We ran r2SCAN on Ir2Pt (I4/mmm) and found that its shortest Ir–Ir bond length is 2.65 Å and its shortest Pt–Pt bond length is 2.74 Å.
We ran r2SCAN on rhombohedral Ba2SrPd9 (R-3m) and found that its shortest Pd–Pd bond length is 2.71 Å, its shortest Ba–Pd bond length is 3.19 Å and its shortest Sr–Pd bond length is 3.19 Å.
When tetragonal Ba2Pt4ZnAs3 (P-4m2) is calculated with r2SCAN, the shortest Pt–As bond length is 2.55 Å, the shortest Pt–Zn bond length is 2.55 Å and the shortest Ba–Zn bond length is 3.38 Å.
We ran r2SCAN on orthorhombic Ti6MnCo5 (Immm) and found that its shortest Ti–Mn bond length is 2.56 Å and its shortest Ti–Co bond length is 2.57 Å.
We ran r2SCAN on Zr6ZnSn2 (P-62m) and found that its shortest Zr–Zn bond length is 2.71 Å and its shortest Zr–Sn bond length is 2.98 Å.
When triclinic copper molybdate (CuMoO4) (P-1) is calculated with r²SCAN+U, the shortest Mo–O bond length is 1.73 Å and the shortest Cu–O bond length is 1.93 Å.
When tetragonal Pt2NiIn (I4/mmm) is calculated with r2SCAN, the shortest Pt–In bond length is 2.76 Å and the shortest Pt–Ni bond length is 2.76 Å.
We ran r2SCAN on monoclinic CaLa2PtO6 (P21/c) and found that its shortest Pt–O bond length is 2.03 Å, its shortest Ca–O bond length is 2.26 Å and its shortest La–O bond length is 2.40 Å.
We ran r2SCAN on tetragonal Mg4ReN5 (I4) and found that its shortest Re–N bond length is 1.80 Å and its shortest Mg–N bond length is 2.09 Å.
When tetragonal V3Fe (P4/mmm) is calculated with r2SCAN, the shortest V–Fe bond length is 2.54 Å and the shortest V–V bond length is 2.54 Å.
When Sn6As2Se3S (C2/m) is calculated with r²SCAN+rVV10, the shortest Sn–As bond length is 2.85 Å, the shortest Sn–S bond length is 2.88 Å and the shortest Sn–Se bond length is 2.91 Å.
We ran r2SCAN on orthorhombic V2Rh5Ge (Pbam) and found that its shortest Rh–Ge bond length is 2.48 Å and its shortest V–Rh bond length is 2.60 Å.
When triclinic CsBe2TiF8 (P-1) is calculated with r²SCAN+U, the shortest Be–F bond length is 1.48 Å, the shortest Ti–F bond length is 1.96 Å and the shortest Cs–F bond length is 3.04 Å.
We ran r2SCAN on tetragonal Y5Cu4Ag (P4/mmm) and found that its shortest Y–Cu bond length is 2.99 Å and its shortest Y–Ag bond length is 3.12 Å.
When Rb3K2BaBr6 (C2/m) is calculated with r²SCAN+rVV10, the shortest Ba–Br bond length is 3.27 Å, the shortest K–Br bond length is 3.28 Å and the shortest Rb–Br bond length is 3.41 Å.
We ran r2SCAN on Nb6Co16Si7 G phase and found that its shortest Co–Si bond length is 2.28 Å and its shortest Nb–Co bond length is 2.72 Å.